{"formula": "(100)-oriented Li3TaTe4 surface", "sg": "P-43m, No. 215", "xc": "r2SCAN+rVV10", "remark": "may be polar", "surface energy per unit area [J/m^2]": 0.39}
{"formula": "(100)-oriented half-Heusler TiIrAs surface", "xc": "r²SCAN", "surface energy per unit area [J/m^2]": 2.16}
{"formula": "(10-1)-oriented Ca6Sc15Th2HfO32 surface", "sg": "Pm, No. 6", "xc": "r²SCAN", "surface energy per unit area [J/m^2]": 1.21}
{"formula": "(100)-oriented K6Bi2O surface", "sg": "C2/m, No. 12", "xc": "r2SCAN+rVV10", "surface energy per unit area [J/m^2]": 0.25}
{"formula": "ReTe3", "sg": "Im-3", "case": "(301) surface", "xc": "r2SCAN+rVV10", "surface energy per unit area [J/m^2]": 0.59}
{"formula": "Na2O2", "sg": "I41/acd", "case": "(213) surface", "xc": "r²SCAN", "surface energy per unit area [J/m^2]": 0.60}
{"formula": "Cu5SiAsS7", "sg": "P21", "case": "(10-3) surface", "xc": "r²SCAN", "surface energy per unit area [J/m^2]": 0.33}
{"formula": "(100)-oriented NbIr surface", "sg": "P4/mmm, No. 123", "xc": "r²SCAN", "surface energy per unit area [J/m^2]": 2.85}
{"formula": "(11-23)-oriented RaTiO3 surface", "sg": "P6_3/mmc, No. 194", "xc": "r2SCAN+rVV10", "remark": "may be polar", "surface energy per unit area [J/m^2]": 1.49}
{"formula": "PdSn4Te4", "sg": "P-43m", "case": "(110) surface", "xc": "r2SCAN+rVV10", "surface energy per unit area [J/m^2]": 0.34}
{"formula": "(010)-oriented CoPd surface", "sg": "Cmcm, No. 63", "xc": "RPBE", "surface energy per unit area [J/m^2]": 1.35}
{"formula": "(001)-oriented W3Ir2Pt3 surface", "sg": "Amm2, No. 38", "xc": "r²SCAN", "surface energy per unit area [J/m^2]": 2.47}